DFT results

| Compound | Space group | System | Theory | Remark | Result | experiment |
|---|---|---|---|---|---|---|
| Hf2Ta3C5 | R-3m | at 1.5 GPa | DFT-r2SCAN | - | density of states N(E) averaged over approximately EF ± 0.2 eV 0.238 states/eV per atom | - |
| SbFeO3 | R3c | spins ferromagnetic | DFT-PBEsol | - | density of states N(E) averaged over approximately EF ± 0.2 eV 0.691 states/eV per atom; spin polarization ratio near the Fermi energy -62.26 %; largest local magnetic moment (spin contribution) 2.273 μ_B | - |
| BaFe2HfO6 | P4/mmm | - | PW91 | - | density of states N(E) averaged over approximately EF ± 0.2 eV 0.472 states/eV per atom; spin polarization ratio near the Fermi energy -57.50 %; largest local magnetic moment (spin contribution) 2.309 μ_B | - |
| WTaC | C2/m | -1.2% biaxial strain in the (001) plane | DFT-PBE | - | density of states N(E) averaged over approximately EF ± 0.2 eV 0.360 states/eV per atom; total energy per atom referenced to zero strain 8.004 meV per atom; average in-plane stress (tensile positive) -7.820 GPa | - |
| tantalum mononitride | P6_3/mmc | - | DFT (LDA) | - | density of states N(E) averaged over approximately EF ± 0.2 eV 0.252 states/eV per atom | - |
| Co3Pd2RuSi3 | Amm2 | +0.75% shear strain between [001] and [100] | DFT-PBEsol | - | density of states N(E) averaged over approximately EF ± 0.2 eV 0.878 states/eV per atom; spin polarization ratio near the Fermi energy -30.14 %; largest local magnetic moment (spin contribution) 0.788 μ_B; total energy per atom referenced to zero strain 0.211 meV per atom; shearing stress 0.742 GPa | - |
| NiFe | Pm-3m | - | DFT-PBEsol | - | density of states N(E) averaged over approximately EF ± 0.2 eV 1.565 states/eV per atom; spin polarization ratio near the Fermi energy -82.53 %; largest local magnetic moment (spin contribution) 2.683 μ_B; ΔE relative to the CuPt-type structure 96.36 meV per atom | Fe0.5Ni0.5 (alloy, Fm-3m): ordered moment 2.54 μB (single crystal, for Fe, 300 K, disordered, neutron scattering) |
| PtAu | Pm | - | LAK | - | density of states N(E) averaged over approximately EF ± 0.2 eV 0.703 states/eV per atom | - |
| iron | Fm-3m | - | PW91 | doubtful | density of states N(E) averaged over approximately EF ± 0.2 eV 1.738 states/eV per atom; average band velocity magnitude at EF 3.551 10⁵ m/s | - |
| NbNI | - | 2D sheet | PW91 | - | density of states N(E) averaged over approximately EF ± 0.2 eV 0.850 states/eV per atom | - |
| NiScLaO4 | I4mm | at 6 GPa | revTPSS | - | density of states N(E) averaged over approximately EF ± 0.2 eV 0.267 states/eV per atom; spin polarization ratio near the Fermi energy -63.11 %; largest local magnetic moment (spin contribution) 0.331 μ_B | - |
| A15 AuTa3 | Pm-3n | - | optB88-vdW | - | density of states N(E) averaged over approximately EF ± 0.2 eV 1.379 states/eV per atom | - |